Simulation summary

We ran RPBE on volume diffusion of P in BCC Mo (remark: the same calculation in r2SCAN missed its lab check) and found that its energy difference between substitutional P and the most stable state of P there is 0.00 eV, its energy of the P_Mo–v_Mo pair above the most favourable P configuration there is 2.44 eV and its relative stability of the P interstitial/interstitialcy (energy above the lowest-energy P state there) is 3.55 eV.